Computed values

tetragonal ZnAc$_2$O$_4$ (I4/mmm, No. 139), (001)-plane biaxial strain: +1%
functional: hybrid DFT (HSE06)
atomic volume: 15.0 A^3/atom